Computed values

Task: estimate the DFT-PBE result for a neutral vacancy on the Ta sublattice in trigonal TiTa$_{2}$C$_{3}$ (space group P-3m1, no. 164) (24-atom cell, from the pure elements).
Answer: E$_{f}$ 5.2 eV

Task: estimate the PET-OMat-S (machine-learned potential) result for a neutral As-on-Al antisite (site 3 of 6) in GaAl6As7 (space group Cm) (42-atom cell, from the pure elements).
Answer: E$_{f}$ 2.1 eV

Task: estimate the DFT-r2SCAN result for a neutral Al-on-In antisite in AlInO3 (space group R3c) (40-atom cell, from the pure elements).
Answer: E$_{f}$ -3.1 eV

Task: estimate the MACE-MPA-0+D3(BJ) (machine-learned potential) result for a neutral vacancy on the In sublattice (site 2 of 4) in trigonal ordered InSe$_{0.75}$S$_{0.25}$ (space group P3m1, no. 156) (32-atom cell, from the pure elements).
Answer: E$_{f}$ 2.1 eV

Q: What does DFT-PBEsol give for a neutral In vacancy (next to 1 P and 3 Sb) in In2AlPSb2 (space group P3m1) (24-atom cell, from the pure elements) (remark: doubtful)?
A: The E$_{f}$ is 1.7 eV.

Task: estimate the revPBE result for neutral As on the P site in tetragonal ordered AlAs$_{0.5}$P$_{0.5}$ (space group P-4m2, no. 115) (32-atom cell, from the pure elements) (remark: doubtful: it includes the strain energy of another functional's geometry).
Answer: E$_{f}$ 0.3 eV

Q: What does DFT (LDA) give for a neutral vacancy on the B sublattice in rhombohedral Mo$_{2}$CB (space group R-3m, no. 166) (28-atom cell, from the pure elements)?
A: The E$_{f}$ is 0.0 eV.

Q: What does r2SCAN+SOC give for a neutral vacancy on the Te sublattice (next to 3 Nb) in hexagonal MoNbTe$_{4}$ (space group P-6m2, no. 187) (24-atom cell, from the pure elements) (remark: doubtful: it includes the strain energy of another functional's geometry)?
A: The E$_{f}$ is 1.8 eV.

Task: estimate the SevenNet-0 (machine-learned potential) result for neutral Si on the Ge site in monoclinic Y$_{2}$GeSiO$_{7}$ (space group Cm, no. 8) (55-atom cell, from the pure elements).
Answer: E$_{f}$ -3.4 eV

Q: What does PBE+D3(BJ) give for a neutral Cu interstitial in W4SSe7 (space group P3m1) (36-atom cell, from the pure elements) (remark: doubtful)?
A: The E$_{f}$ is 1.6 eV.

Q: What does optB88-vdW give for a neutral vacancy on the N sublattice (site 2 of 4) in α-Ge$_{3}$N$_{4}$ (28-atom cell, N-rich) (remark: doubtful: it includes the strain energy of another functional's geometry)?
A: The E$_{f}$ is 2.5 eV.

Q: What does DFT-PBEsol give for a neutral O interstitial in C49 HfSi$_{2}$ (space group Cmcm, no. 63) (30-atom cell, Hf-rich)?
A: The E$_{f}$ is -1.3 eV.

Task: estimate the WC result for a neutral vacancy on the O sublattice (site 3 of 3) in monoclinic Si$_{2}$GeO$_{6}$ (space group C2, no. 5) (54-atom cell, from the pure elements) (remark: doubtful: it includes the strain energy of another functional's geometry).
Answer: E$_{f}$ 5.1 eV

Task: estimate the PET-OMat-S (machine-learned potential) result for a neutral vacancy on the Pd sublattice in L12 Pd$_{3}$Sc (space group Pm-3m, no. 221) (32-atom cell, Pd-rich).
Answer: E$_{f}$ 1.7 eV

Task: estimate the PET-MAD-S 1.6 (machine-learned potential) result for a neutral N vacancy (next to 4 Ga and 2 Sc) in Sc3GaN4 (space group P4/mmm) (32-atom cell, from the pure elements).
Answer: E$_{f}$ 2.2 eV

Q: What does PET-OMat-S+D3(BJ) (machine-learned potential) give for a neutral vacancy on the Se sublattice (next to 3 Tl) in trigonal GaTlSSe (space group P3m1, no. 156) (32-atom cell, from the pure elements)?
A: The E$_{f}$ is 1.0 eV.

Q: What does DFT-PBEsol give for a neutral vacancy on the C sublattice (next to 1 Nb and 3 Si) in rhombohedral NbSiC$_{2}$ (space group R3m, no. 160) (28-atom cell, from the pure elements)?
A: The E$_{f}$ is 1.4 eV.

Task: estimate the DFT-r2SCAN result for a neutral vacancy on the As sublattice (site 4 of 4) in rhombohedral AlGa$_{5}$As$_{6}$ (space group R3, no. 146) (48-atom cell, from the pure elements) (remark: doubtful: it includes the strain energy of another functional's geometry).
Answer: E$_{f}$ 4.0 eV

Q: What does DFT-r2SCAN give for a neutral H interstitial in monoclinic Co$_{5}$NaO$_{3}$F$_{5}$ (space group Cm, no. 8) (28-atom cell, from the pure elements) (remark: not the ground state; doubtful: it includes the strain energy of another functional's geometry)?
A: The E$_{f}$ is 0.2 eV.

Task: estimate the DFT-PBEsol result for a neutral vacancy on the Se sublattice (site 6 of 6) in monoclinic ordered Cd$_{0.6}$Hg$_{0.2}$Zn$_{0.2}$Se (space group Cm, no. 8) (40-atom cell, from the pure elements) (remark: doubtful: it relaxed to a cell whose proportions differ from the given one's by over 8%).
Answer: E$_{f}$ 1.7 eV

Q: What does optB88-vdW give for a neutral S vacancy (site 3 of 5) in TaSn4S10 (space group P-3m1) (45-atom cell, from the pure elements)?
A: The E$_{f}$ is 2.1 eV.

Task: estimate the revTPSS result for a neutral Zn-on-Mg antisite in MgZn3O4 (space group Pm-3m) (32-atom cell, from the pure elements) (remark: doubtful: it includes the strain energy of another functional's geometry).
Answer: E$_{f}$ 3.0 eV

Task: estimate the DFT-PBE result for a neutral Pt interstitial in fluorite-type PtGa2 (space group Fm-3m) (24-atom cell, Pt-rich) (remark: doubtful).
Answer: E$_{f}$ -0.3 eV

Task: estimate the DFT-PBEsol result for a neutral vacancy on the Y sublattice in tetragonal Al$_{2}$YInN$_{4}$ (space group P-42m, no. 111) (32-atom cell, from the pure elements).
Answer: E$_{f}$ 8.3 eV